r2SCAN on r2SCAN+rVV10 geometries predicts that Si in place of Hf at the 180° domain wall on (010) in polar orthorhombic (Pca21) Hf0.5Zr0.5O2 (with the tetragonal pattern kept and the polar layers in register, cations ordered in planes that alternate along c, charge 0, defect at (0, 0, 0) of the non-polar parent's cell, one defect per 53 Å² of wall, wall moving with oxygen staying in its cation tetrahedron) (remark: not checked against measurements; the defect partly reverses its neighbours) has a domain-wall step barrier through the defect, easier direction of 0.037 eV, a barrier to the wall stepping through the defect in the less favorable direction of 0.491 eV, an overall barrier to wall passage through the defect, lower-barrier direction of 1.045 eV and an overall barrier to wall passage through the defect, higher-barrier direction of 1.046 eV.

r2SCAN+rVV10//rev-vdW-DF2 gives the reaction Rh(C2H4)2(acac)(g) → Rh(s) + 7/2 C2H4(g) + 2 CO(g) + 1/2 H2(g) (acac: acetylacetonate) (remark: this method missed its lab check, putting depositions too far uphill) an electronic energy change of the reaction, ΔE of 4.15 eV, a Gibbs free energy of reaction at 200 °C and 1 bar partial pressure of each gas of 0.00 eV, a Gibbs free energy of reaction at 300 °C and 1 bar partial pressure of each gas of -0.77 eV and a Gibbs free energy of reaction at 400 °C and 1 bar partial pressure of each gas of -1.53 eV.

r²SCAN predicts that BaCd [Pm-3m] (r2SCAN structure) has a product of bulk resistivity and electron mean free path, ρ₀λ, for constant mean free path of 15.8 ×10⁻¹⁶ Ω m².

optB88-vdW//r2SCAN+rVV10 predicts that the reaction [C2F3O2]* + HfCl4 → Cl* + [C2F3O2]HfCl3 at a full inhibitor layer of CF3COOH (bound by CF3COOH + OH* → C2O2F3* + H2O; 3.4 per nm²) on amorphous SiO2 film surface with an areal OH density of 4.1/nm² (1.45 nm² cell) (remark: not checked against measurements; an unconfirmed saddle; one patch of a glass that a learned potential made; the slab has a lower form) has a transition-state energy relative to the separated reactants of 0.43 eV and a ΔE‡ (from the adsorbed state) of 1.19 eV.